Computed values

| Compound | Symmetry | Method | net spin moment [μB per atom] |
|---|---|---|---|
| InGaAl2Sb4 (indium gallium aluminum antimonide) | No. 160 | r2SCAN+rVV10 | 0.00 |
| Cs2TiH6 (cesium titanium hydride) | No. 155 | DFT-r2SCAN | 0.00 |
| Cs1 O12 Se1 Te1 V3 | No. 173 | DFT-PBEsol | 0.00 |
| V2Mo3Si3 (vanadium molybdenum silicide) | No. 42 | r2SCAN+rVV10 | 0.00 |
| intermetallic LuZrReZn | No. 99 | r2SCAN+rVV10 | 0.00 |
| LuPt2Si (lutetium platinum silicide) | No. 194 | DFT-PBEsol | 0.00 |
| Mo1 O6 Sb2 | No. 42 | r2SCAN+rVV10 | 0.00 |
| Li3Th2AgSi4 | C222 | DFT-r2SCAN | 0.00 |